At the LDA level, an Ag_{Mg} center in CaMgIn intermetallic in I4/mmm (1 in 10) shows a near-Fermi-level density of states (DOS, window half-width ≈ 0.4 eV) of 0.623 states/eV per atom.
According to rev-vdW-DF2, a v_{Pd}^{×} center (next to 1 Se and 5 Te) in ordered PdTe1.5Se0.5 in P21 (24-atom cell) has a theoretical energy separation between the highest filled and lowest empty states of 0.000 eV.
According to r²SCAN+D3(BJ)-ATM, Sb substituting for Zr in rock-salt ZrN in Fm-3m (1 in 16) has a near-Fermi-level density of states (DOS, window half-width ≈ 0.4 eV) of 0.301 states/eV per atom.
According to HISS, the (101) face of Sc3Ni2Ga intermetallic in P4/mmm (12.0 Å film) (remark: doubtful: it includes the strain energy of another functional's geometry) has a surface formation energy of 1.64 J m-2.
At the LDA level, an atomically thin sheet of Pt1 S1 Se1 in C2/m (4 layers) shows an E_vac − E_CBM of 5.02 eV.
At the PBEsol+SOC level, filled skutterudite TbRu4P12 shows a near-Fermi-level density of states (DOS, window half-width ≈ 0.4 eV) of 0.454 states/eV per atom, a largest on-site spin moment of 5.596 μ_B and a highest atom-resolved orbital moment m_L in absolute value of 1.722 μ_B.
According to HSE06, the (10-10) face of copper gold oxide (CuAuO2) in P63/mmc (12.9 Å film) has a near-Fermi-level density of states (DOS, window half-width ≈ 0.2 eV) of 0.150 states/eV per atom, a spin polarisation of the electronic states near the Fermi level of 71.62 % and a largest on-site spin moment of 1.011 μ_B.
According to optPBE-vdW, a P_{Se} center in calcium lanthanum selenide (CaLaSe2) in I41/amd (1 in 16) has a near-Fermi-level density of states (DOS, window half-width ≈ 0.4 eV) of 0.424 states/eV per atom.
According to SCAN+rVV10, ordered SrPd2In0.5Ga0.5 in C2/c has a theoretical energy gap of 0.00 eV.
At the PET-OMat-S (machine-learned potential) level, a Sb_{Bi} center in Ag4SnBi intermetallic in F-43m (1 in 4) shows an energy of substitution of 0.18 eV.
According to PBEsol, the (010) face of ordered Mg0.2Zn0.8Se0.8Te0.2 in Cm (4.1 Å film) has a surface formation energy of 0.33 J m-2.
According to SevenNet-0 (machine-learned potential), a Sc_{Ti} center in TiWCo4 intermetallic in P-6m2 (1 in 6) has an energy of substitution of 0.29 eV.
According to r2SCAN, a Fe_{W} center in calcium tungsten oxide (CaWO4) in I41/a (25% Fe) has a total magnetic moment per cell of 2 μ_B and a largest on-site spin moment of 1.361 μ_B.
According to PBEsol, a N_{O} center (6-fold site) in Ca4 F2 O3 in C2/m (1 in 9) (remark: doubtful: two programs disagree under PBEsol) has a largest on-site spin moment of 0.753 μ_B.
According to SOGGA, a v_{Ga}^{×} center (site 2 of 3) in Ba2Zn3Ga4Sn intermetallic in P-4m2 (30-atom cell) has a near-Fermi-level density of states (DOS, window half-width ≈ 0.4 eV) of 0.368 states/eV per atom.
According to GAM, palladium cobalt nickel antimonide (Pd2CoNiSb8) in P-1 has a mean atomic volume of 22.7 Å3/atom.
At the LDA level, the (100) face of BaMgCu intermetallic in P4/nmm (6.5 Å film) (remark: doubtful: it includes the strain energy of another functional's geometry) shows a surface formation energy of 0.75 J m-2.
At the r2SCAN level, Ag9Cu in C2/m shows an enthalpy of formation of 0.04 eV per atom.
At the PBEsol+DMFT level, the (10-10) face of nickel zinc germanide (Ni2Zn2Ge) in P-3m1 (3.4 Å film) shows a long-time d-shell moment in the paramagnet (maximum over sites) of 0.054 μ_B, a largest instantaneous d-shell magnetic moment of 0.923 μ_B and a quasiparticle mass enhancement factor m*/m_b of 1.193.
At the LDA level, N substituting for S (site 6 of 8) in TiSn3S8 in P3m1 (1 in 24) shows a theoretical energy separation between the highest filled and lowest empty states of 0.146 eV.
At the r²SCAN+SOC level, the (0001) face of platinum silver telluride (Pt2AgTe3) in P-3m1 (10.3 Å film) (remark: doubtful: it includes the strain energy of another functional's geometry) shows a surface formation energy of 0.17 J m-2.
At the r2SCAN level, Ag5InSn2 intermetallic in I4/mmm shows a near-Fermi-level density of states (DOS, window half-width ≈ 0.4 eV) of 0.302 states/eV per atom.
At the LDA level, the (100) face of calcium copper oxide (Ca2CuO3) in Immm (8.1 Å film) (remark: doubtful: it includes the strain energy of another functional's geometry) shows a surface formation energy of 1.76 J m-2.
At the LDA level, Cd substituting for Cu (site 1 of 4) in Pt4PdCu7 in P-3m1 (14.3% Cd) shows a near-Fermi-level density of states (DOS, window half-width ≈ 0.4 eV) of 0.447 states/eV per atom.
At the r2SCAN level, the (001) surface of Ag4Cu in Cmcm (8.0 Å film) (remark: doubtful: the k-mesh, or the interpolation on it, may be too coarse) shows a near-Fermi-level density of states (DOS, window half-width ≈ 0.2 eV) of 0.290 states/eV per atom.
According to r2SCAN, ordered Ir3Sn0.5Ge0.5 in I-42m (remark: doubtful: the cell and its end members may not have kept one structure) has a mixing energy relative to Ir3Ge and Ir3Sn in the I4/mcm structure of 31.02 meV atom⁻¹.
At the r2SCAN level, the (10-10) surface of FeAl6Ge2 in P-62m (17.5 Å film) shows a near-Fermi-level density of states (DOS, window half-width ≈ 0.2 eV) of 0.239 states/eV per atom.
According to r2SCAN, the (100) surface of Zn3Se2Te in I-4m2 (6.1 Å film) has a VBM depth below vacuum of 5.57 eV.
At the MS1 level, an atomically thin sheet of molybdenum telluride (MoTe2) in P63mc (2 layers) shows a theoretical energy gap of 1.11 eV. Experimentally, MoTe2 (phase not stated) has an optical gap of 1.1 eV (monolayer, approximate optical transition energy).
According to r2SCAN, Zr6B2CS3 in C2/m has a mean atomic volume of 16.2 Å3/atom.
At the HSE06 level, Ga substituting for Zn (site 2 of 2) in CdHg4Zn3Te8 in Cmm2 (1 in 6) shows a theoretical max. energy gap near E_F of 0.550 eV and a theoretical energy separation between the highest filled and lowest empty states of 0.000 eV.
At the HSE06+D3(BJ) level, titanium niobium sulfide (Ti3NbS8) in P-3m1 shows a theoretical energy gap of 0.00 eV.